Calculated properties

| crystal | symmetry | method | result |
|---|---|---|---|
| Na2USe3 | C2/m | r2SCAN+rVV10 | density 5.61 g/cm³; energy above competing phases -63 meV/atom; cohesive energy 4.26 eV/atom |
| Cs2IrOCl5 | I4mm | hybrid DFT (HSE06) | theoretical least direct gap 2.71 eV |